Simulation summary

harmonic transition-state theory on rev-vdW-DF2 run on reaction AlHCl* → AlH* + Cl* on Al-terminated D023-ZrAl3(110) (remark: this method missed its lab check on barriers) finished: log10 of the forward rate constant in s⁻¹ (200 °C) = 10.7, log10 of the forward rate constant in s⁻¹ (300 °C) = 11.1, log10 of the forward rate constant in s⁻¹ (400 °C) = 11.4, log10 of the backward rate constant in s⁻¹ (300 °C, per site at unit coverages) = 10.7
ωB97M-V//r2SCAN+rVV10 run on NF3 on hydroxylated β-Ga2O3(010) (5.8 terminal and 5.8 bridging OH per nm²), coverage 0.73 per nm², reacted: split into NOF (with O from the surface, unbound) and 2 × F (on Ga), 2 F-N bonds opened (remark: not checked against measurements; other products may be lower) finished: reactive adsorption energy from the gas (negative if exothermic) = -4.37 eV